4H-silicon carbide [#186], In replacing Si, 4H polytype, hexagonal (h) Si site, charge -1, no free-carrier scattering, 1e20 defects/cm³; r2SCAN + T-matrix and Boltzmann transport (remark: this method missed its lab check on dopants that give free carriers; the defect's scattering is probably a little low); lattice thermal conductivity perpendicular to the c axis at 300 K: 174 W/(m·K); lattice thermal conductivity along the c axis at 300 K: 151 W/(m·K)